1. alpha-WC, substitutional Sc impurity at the W site (ScW), site fraction 1/18: DFT-PBEsol substitution energy 1.8 eV
2. hexagonal YFe6Si6 (P6/mmm, hexagonal): r2SCAN+rVV10 density of states within about 0.4 eV of the Fermi level 0.466 states/eV per atom, spin polarisation near the Fermi level -16.68 %, largest spin moment on one atom 2.238 μB
3. Pd4Cu3Sn2 (C2/m), (100) surface, 8.0 Å film: DFT-PBEsol (remark: doubtful) density of states within about 0.2 eV of the Fermi level 0.361 states/eV per atom
4. monoclinic Ba3Hg10In (C2/m, monoclinic), neutral In-on-Hg antisite (InHg) (11-fold site), simulation box of 28 atoms: DFT-r2SCAN mean outward shift of the defect site's first shell of neighbours -0.007 Å, largest shift of a host atom 0.095 Å
5. MnCoSe2 (P-4m2), sheet, 2 layers: DFT-HSE06 (remark: doubtful) electron affinity 5.0 eV
6. tetragonal MgPt5P (P4/mmm, tetragonal), substitutional Se impurity at the P site (SeP), site fraction 1/4: DFT-r2SCAN lattice constant a 3.928 Å, lattice constant c 6.995 Å, mean distance from the doped site to its 8 nearest neighbours 2.512 Å, change in volume per atom 1.489 %
7. Sc2Si3 (Fdd2), Zr substituting for Sc, 1 in 12: r2SCAN+SOC density of states within about 0.4 eV of the Fermi level 0.345 states/eV per atom
8. Hf3Ti2Se10, isolated sheet: DFT-HSE06 electron affinity 5.1 eV
9. cubic MgLa2Zn (Fm-3m, cubic): DFT-PBEsol elastic constant C44 39.04 GPa, Poisson's ratio (Hill average) 0.272, longitudinal speed of sound in a polycrystal 3.638 km/s, transverse speed of sound in a polycrystal 2.036 km/s, elastic Debye temperature 224.3 K
10. monoclinic Ni5Si2 (P2/m, monoclinic), substitutional Pt impurity at the Ni site (PtNi) (11-fold site), site fraction 1/20: DFT-PBEsol substitution energy -0.1 eV
11. orthorhombic Ti2Ta2Pt4Al3Cu5 (Fmm2, orthorhombic): DFT-r2SCAN volume 14 Å³/atom
12. orthorhombic TaNb2Ru5(100) surface (Pbam, orthorhombic), slab thickness = 8.1 Å: HISS (remark: doubtful: it includes the strain energy of another functional's geometry) surface energy 3.4 J/m2
13. cubic YPo (Fm-3m, cubic): r2SCAN+rVV10 energy of formation -1.2 eV/atom
14. Li3UO4 (I4/mmm), (100) surface, 8.9 Å film: DFT-HSE06 (remark: doubtful: the result may owe much to the strain of another method's geometry) calculated band gap 2.0 eV
15. tetragonal CoPt4Ni(110) surface (P4/mmm, tetragonal), slab thickness = 7.7 Å: DFT-r2SCAN work function 5.3 eV
16. orthorhombic Cd2HgTe3(010) surface (Imm2, orthorhombic), slab thickness = 6.9 Å: DFT (LDA) (remark: doubtful: it includes the strain energy of another functional's geometry) surface energy 0.4 J/m2
17. monoclinic TaSn3S4Se4 (P2/m, monoclinic): r2SCAN+D3(BJ) lattice constant a 6.501 Å, lattice constant b 3.695 Å, lattice constant c 12.10 Å
18. Fe3Ge (Pm-3m), Mo substituting for Ge, 1 in 8: DFT-r2SCAN (remark: doubtful: the k-mesh, or the interpolation on it, may be too coarse) net spin moment of the cell 60.5 μB
19. tetragonal YZrCo2 (P4/mmm, tetragonal), substitutional Ca impurity at the Y site (CaY), site fraction 1/8: r2SCAN+rVV10 density of states within about 0.4 eV of the Fermi level 0.464 states/eV per atom, spin polarisation near the Fermi level 31.64 %, net spin moment of the cell 10.03 μB, largest spin moment on one atom 1.307 μB
20. monoclinic SrCaO4 (C2, monoclinic), substitutional Ba impurity at the Ca site (BaCa), site fraction 1/9: DFT-r2SCAN lattice constant a 7.082 Å, lattice constant b 3.722 Å, lattice constant c 7.285 Å, mean distance from the doped site to its 8 nearest neighbours 2.709 Å, change in volume per atom 1.108 %
21. BaRh2In5 (Immm), (010) surface, 19.5 Å film: DFT-HSE06 work function 3.5 eV
22. rhombohedral MgTiN2(10-10) surface (R-3m, rhombohedral), slab thickness = 4.3 Å: DFT-r2SCAN surface energy 3.0 J/m2
23. orthorhombic CrZn3Ir5 (Imm2, orthorhombic): PBEsol+DMFT calculated band gap 0.0 eV
24. SrZn4Ge3 (P4/mmm): DFT-PBEsol bulk modulus 67 GPa